Computed values

According to r²SCAN, Si incorporated on the C sublattice in Ti$_2$TlC MAX phase (site fraction 1/8) has a substitution energy of 3.11 eV.

At the MACE-MPA-0 (machine-learned potential) level, Fe12Pd3Pt (Im-3m) shows a Hill shear modulus of 41.26 GPa, a Young's modulus (Voigt–Reuss–Hill average) of 113.2 GPa, a maximum phonon frequency at Γ (simulation cell) of 198.3 cm-1, a ΔE$_{mix}$ vs. Pm$\bar{3}$m Fe$_3$Pt and Pm$\bar{3}$m Fe$_3$Pd of 1.206 meV per atom and a ν$_{VRH}$ of 0.371.

According to r²SCAN, a neutral Au antisite on the Y site in YAuBi$_2$ (P4/mmm, tetragonal) (32-atom host supercell) has a N(E) within ~0.4 eV of E$_F$ of 0.470 states/eV per atom.

According to TASK, a (100) film of CsHSe (about 10 Å thick (on the ordered crystal's own axes)) has an ionization potential of 4.18 eV.

According to GGA-PBEsol, the neutral S vacancy (site 5 of 6) in ScIn$_3$S$_6$ (P2$_1$/m, monoclinic) (vs. pure elements, 40 atoms/cell) has a formation energy E$_f$ of 2.77 eV.

According to r²SCAN, Sc$_2$SiGeO$_7$ (P2$_1$, monoclinic) has a hole conductivity effective mass (directional harmonic mean) of 1.855 m0 and a ΔE$_{mix}$ vs. P21/c Sc$_2$Si$_2$O$_7$ and P21/c Sc$_2$Ge$_2$O$_7$ of 5.937 meV per atom.

At the vdW-DF2 level, Ga$_5$As$_4$Sb (I$\bar{4}$, tetragonal) (remark: doubtful: it includes the strain energy of another functional's geometry) shows an enthalpy of formation of -0.21 eV/atom.

According to GGA-PBEsol, the neutral U vacancy in U$_3$As$_4$ (I$\bar{4}$3d, cubic) (28-atom host supercell, As-rich regime) has a formation energy E$_f$ of 1.24 eV.

At the HSEsol level, Mg$_2$CuInS$_4$ (100) (I$\bar{4}$2m, tetragonal) (11.2 Å slab) shows a computed E$_g$ (direct) of 2.468 eV.

At the GGA-PBEsol level, BaSrSnO$_4$ (Cmc2$_1$, orthorhombic) shows an enthalpy of formation of -2.49 eV/atom.

According to GGA-PBEsol, a sheet of WReS4 has a WF of 5.50 eV.

According to vdW-DF-cx, RuCoNi (010) (Pmm2, orthorhombic) (12.5 Å slab) has a WF of 4.64 eV.

At the HSE level, Ti incorporated on the Ga sublattice in chalcopyrite CuGaS$_2$ (with 25% titanium) (remark: doubtful: two programs disagree under PBEsol) shows a ⟨d$_{NN}$⟩ (dopant site, 4-fold coordination) of 2.359 angstrom and a relative change in volume per atom of 1.492 %.

According to LAK, a neutral Ti self-interstitial in Ba$_2$TiNbO$_6$ (P4/mmm, tetragonal) (vs. pure elements, 30 atoms/cell) (remark: doubtful: it includes the strain energy of another functional's geometry) has a formation energy E$_f$ of 6.21 eV.

According to TM, Sc$_2$NS (P6$_3$/mmc, hexagonal) has a N(E) within ~0.4 eV of E$_F$ of 0.357 states/eV per atom.

At the HSE level, In$_4$GaTe$_5$ (010) (Immm, orthorhombic) (12.3 Å slab) shows a WF of 4.45 eV.